crystal, case, method, remark, result
the reaction CO2* → CO* + O* on Rh(111) precovered with 9.9 O per nm², 1.01 nm² cell, optB88-vdW//rev-vdW-DF2, "the same calculation in rev-vdW-DF2 missed its lab check on clean surfaces' barriers; the layer rearranges into a higher form than its reference, and a lower one may exist; the search may have missed a lower arrangement of the layer", "Ea from the adsorbed reactant 2.39 eV; reverse reaction barrier with respect to separately adsorbed products 0.92 eV; transition-state energy referenced to the vapor-phase reactant 2.09 eV; change in transition-state energy from the clean surface, with both energies relative to the gas 1.79 eV"
the reaction CH2CHCCH2* → CH2CCHCH* + H* on Ru(10-15), -, r2SCAN+rVV10//rev-vdW-DF2, the same calculation in rev-vdW-DF2 missed its lab check, Ea from the adsorbed reactant 0.28 eV
TaF(a) → Ta(a) + F(a) dissociation step on the Al-terminated Al3Ta(110) facet, -, optB88-vdW//rev-vdW-DF2, the same calculation in rev-vdW-DF2 missed its lab check, Ea from the adsorbed reactant 0.90 eV
SiCl2OC(CH3)(CHC(CH3)(O))* → SiClOC(CH3)(CHC(CH3)(O))* + Cl* on the Si-terminated PtSi(011) surface (b < a < c), -, RPBE//rev-vdW-DF2, "the barrier may be far too high, as the path may not begin at the reactant's lowest pose", Ea from the adsorbed reactant 0.53 eV
"surface reaction AlF2_ads → AlF_ads + F_ads on IrAl(110), Al/Ir termination", -, optB88-vdW//rev-vdW-DF2, the same calculation in rev-vdW-DF2 missed its lab check, Ea from the adsorbed reactant 0.97 eV
CH3N(CH3)CH2CH2NCH3* → CH3N(CH3)CH2CH2NCH2* + H* on the Si-terminated CoSi2(111) surface, -, rev-vdW-DF2, this method missed its lab check, Ea from the adsorbed reactant 1.29 eV
CH3NCH2* → CH3NCH* + H* on W(110), -, rev-vdW-DF2, this method missed its lab check, Ea from the adsorbed reactant 0.27 eV; transition-state energy referenced to the vapor-phase reactant -2.55 eV
cyclo[CH2CH2CH2CHCH2CH2CHCH]* → cod* + H* on Cu(111), "cod: 1,5-cyclooctadiene", r2SCAN+rVV10//rev-vdW-DF2, the same calculation in rev-vdW-DF2 missed its lab check, Ea from the adsorbed reactant 0.62 eV